First-principles data

Compound & Space group & Functional & Result \\
\hline
orthorhombic ZnSc2B6 & Pbam & r²SCAN & mean Bader atomic volume of scandium 9.5 Å^3; mean Bader atomic volume of zinc 10.0 Å^3; mean Bader atomic volume of boron 9.6 Å^3 \\
VMn4Co10Si5 & R-3m & r²SCAN & mean Bader atomic volume of vanadium 8.8 Å^3; mean Bader atomic volume of manganese 9.5 Å^3; mean Bader atomic volume of cobalt 11.3 Å^3; mean Bader atomic volume of silicon 11.8 Å^3 \\
Zr4Ga5Al & P4/m & r²SCAN & mean Bader atomic volume of zirconium 16.0 Å^3; mean Bader atomic volume of gallium 20.3 Å^3; mean Bader atomic volume of aluminum 18.4 Å^3 \\
tetragonal Ga2MnTi2 & P4/mbm & r²SCAN & mean Bader atomic volume of titanium 11.7 Å^3; mean Bader atomic volume of manganese 16.5 Å^3; mean Bader atomic volume of gallium 19.6 Å^3 \\
tetragonal Al4Sc5Y & P4/mmm & r²SCAN & mean Bader atomic volume of yttrium 25.3 Å^3; mean Bader atomic volume of scandium 15.0 Å^3; mean Bader atomic volume of aluminum 27.1 Å^3 \\
orthorhombic Pd9Zr5P7 & Amm2 & r²SCAN & mean Bader atomic volume of zirconium 13.2 Å^3; mean Bader atomic volume of palladium 16.5 Å^3; mean Bader atomic volume of phosphorus 16.7 Å^3 \\
orthorhombic Cs5OCl2F & Cmc21 & r2SCAN+rVV10 & mean Bader atomic volume of cesium 38.3 Å^3; mean Bader atomic volume of oxygen 20.5 Å^3; mean Bader atomic volume of chlorine 37.3 Å^3; mean Bader atomic volume of fluorine 19.3 Å^3 \\
NaCa6TiSi4O16(O2) & P-1 & r²SCAN & mean Bader atomic volume of sodium 8.0 Å^3; mean Bader atomic volume of calcium 12.2 Å^3; mean Bader atomic volume of titanium 6.8 Å^3; mean Bader atomic volume of silicon 2.9 Å^3; mean Bader atomic volume of oxygen 16.4 Å^3 \\
monoclinic HfMn2Tl3Se6 & C2/m & r2SCAN+rVV10 & mean Bader atomic volume of thallium 28.0 Å^3; mean Bader atomic volume of manganese 12.2 Å^3; mean Bader atomic volume of hafnium 13.4 Å^3; mean Bader atomic volume of selenium 28.9 Å^3 \\
orthorhombic Al4PdRhSr2 & Amm2 & r²SCAN & mean Bader atomic volume of strontium 20.6 Å^3; mean Bader atomic volume of rhodium 36.7 Å^3; mean Bader atomic volume of palladium 34.3 Å^3; mean Bader atomic volume of aluminum 16.6 Å^3 \\
monoclinic AuNiTa & C2/m & r²SCAN & mean Bader atomic volume of tantalum 13.7 Å^3; mean Bader atomic volume of nickel 12.8 Å^3; mean Bader atomic volume of gold 18.6 Å^3 \\
Y2Co3Ga4 & Fmmm & r²SCAN & mean Bader atomic volume of yttrium 15.5 Å^3; mean Bader atomic volume of cobalt 15.1 Å^3; mean Bader atomic volume of gallium 18.5 Å^3 \\
tetragonal Al6AuPtLa2 & P4mm & r²SCAN & mean Bader atomic volume of lanthanum 22.7 Å^3; mean Bader atomic volume of platinum 36.3 Å^3; mean Bader atomic volume of gold 35.6 Å^3; mean Bader atomic volume of aluminum 14.9 Å^3 \\
LaIrAl4 & Pmma & r²SCAN & mean Bader atomic volume of lanthanum 23.0 Å^3; mean Bader atomic volume of iridium 40.0 Å^3; mean Bader atomic volume of aluminum 13.1 Å^3 \\
cubic VAg3S4 & P-43m & r2SCAN+rVV10 & mean Bader atomic volume of silver 22.5 Å^3; mean Bader atomic volume of vanadium 9.7 Å^3; mean Bader atomic volume of sulfur 29.8 Å^3 \\
Y2Ta4Ga3N3 & C2/c & r²SCAN & mean Bader atomic volume of yttrium 14.7 Å^3; mean Bader atomic volume of tantalum 14.7 Å^3; mean Bader atomic volume of gallium 20.0 Å^3; mean Bader atomic volume of nitrogen 11.0 Å^3 \\